Computed values

formula, system, functional, remark, "log10(k_reverse [s⁻¹]) at 125 °C, incl. ZPE", "log10(k_reverse [s⁻¹]) at 400 °C, incl. ZPE"
a regular Si-O bond near the interface of amorphous SiO2 on amorphous InGaZnO4, "0.1 Å into the amorphous InGaZnO4 from interface 2, total charge 0, reaction: Si-O + H2O → Si-OH + H-O", HISS + transition-state theory with a kT/h prefactor, one path at one site in one model; the products have a lower arrangement; not checked against measurements, -1.4, 4.7
Ge dangling bond bonded to two Si atoms and one Ge atom near the interface between SiO2 and fully relaxed Si0.5Ge0.5(001), "0.9 Å into the Si0.5Ge0.5 from interface 1, total charge +1, reaction: Ge-H + H on an anion → bare Ge + H2", HSE06 + transition-state theory with a kT/h prefactor, one path at one site in one model; this method missed its lab check, 6.4, 9.3
a Si dangling bond (backed by three Si) near the interface of HfO2/SiO2 on Si(001), "0.6 Å into the Si from interface 4, the lower (001) face of Si against SiO2, total charge 0, reaction: Si-H → bare Si + H on a nearby anion", HSE06 + transition-state theory with a kT/h prefactor, one path at one site in one model; the products have a lower arrangement; this method missed its lab check, 10.6, 11.8
"an As dangling bond (backed by one As, one Ga and one In) near the interface of Al2O3 on As-terminated In0.5Ga0.5As(001)", "1.4 Å into the In0.5Ga0.5As from interface 2, the lower As-terminated (001) face of In0.5Ga0.5As against Al2O3, total charge 0, reaction: among the atoms of As• + H2O, a step that breaks O-H and forms As-H", r2SCAN + transition-state theory with a kT/h prefactor, one path at one site in one model; a more direct path may be much lower; not checked against measurements, 9.8, 11.3